proton-transfer transition state of the gas-phase ligand exchange TiBr$_4$ + CH$_3$CH(CH$_3$)OH → Ti(CH$_3$CH(CH$_3$)O)Br$_3$ + HBr, singlet pathway / ωB97X-D3(BJ) / length of the Ti-Br bond being cleaved: 2.90 Å / Ti-Br Mayer bond order (breaking bond): 0.44 / length of the H-O bond being cleaved: 1.32 Å / H-O Mayer bond order (breaking bond): 0.27 / incipient Ti–O bond distance: 1.85 Å / Mayer bond order of the forming Ti-O bond: 0.81